DFT (r2SCAN) run on Sc-Mn-Cu compound ScMnCu₄ (F4̄3m, cubic) finished: magnetization = 0.63 T, DOS spin polarization at E_F = -40 %
r²SCAN+U run on Ag₅CuF₈ (silver copper fluoride) (I4̄, tetragonal) finished: magnetization = 0.13 T